Calculated properties

Cu2HgAl2S5 [Cc] by GGA-PBEsol → energy per atom referenced to the Cm-ordered phase with 68% unlike pairs 27.49 meV atom⁻¹